An O atom (bonded to 3 In and 1 Ga; 3.02 Å from the defect) at interstitial H (charge +1; as a hydroxyl; nearest metals Zn at 2.5 Å, Ga at 2.6 Å, Zn at 2.6 Å, In at 2.6 Å and In at 2.8 Å) in amorphous InGaZnO4 of low density (4.75 g/cm³) was studied in DFT (r2SCAN) (remark: such values missed their lab check; a learned potential made the glass), where its ¹⁷O C_Q equals -3.10 MHz and its electric field gradient asymmetry parameter equals 0.67.
The reaction MoF6 → MoF5* + F* at a full inhibitor layer of (dimethylamino)trimethylsilane (bound by SiMe3(NMe2) + H* → SiC3H9* + C2H7N; 2.8 per nm²), less one molecule per cell, on amorphous SiO2 with 4.1 OH per nm² (1.45 nm² cell) was studied in r2SCAN+rVV10 (remark: not checked against measurements; one patch of a glass that a learned potential made; the slab has a lower form), where its reaction energy before product desorption, relative to the separated reactants equals -0.76 eV.